First-principles data

With r2SCAN meta-GGA, we obtain for an O atom (bonded to 1 Ga and 2 Zn at 1.86 to 1.98 Å) in low-density amorphous InGaZnO$_{4}$ (5.53 g/cm³) (sample 5, generated by quenching, no defect introduced) (remark: such values missed their lab check; a learned potential made the glass) a NQCC C_Q for ¹⁷O of 4.91 MHz and a quadrupole asymmetry parameter η of 0.42.